Calculated properties

Crystal	Symmetry	Functional	Remark	Result
Sc<sub>5</sub>Ir<sub>4</sub>Ga	P4/mmm, #123	DFT-r2SCAN	-	states at the Fermi level 0.31 per eV per atom
FrRh(SO<sub>4</sub>)<sub>2</sub>	P-1, #2	DFT-r2SCAN	-	mean Bader basin volume (Fr) 41.4 Å³; mean Bader basin volume (Rh) 12.0 Å³; mean Bader basin volume (S) 3.5 Å³; mean Bader basin volume (O) 14.9 Å³
Cd2Zn2Te3Se	C2	r2SCAN+rVV10	-	distance to the next valence band 0.00 eV
YIrAl	Pnma, #62	DFT-r2SCAN	metallic, and in good metals electrons carry most of the heat	bulk over shear modulus 3.18; longitudinal sound speed 4.54 km/s; transverse sound speed 2.13 km/s; mean sound speed 2.40 km/s; Debye temperature 268 K; minimum lattice thermal conductivity 0.69 W/(m K)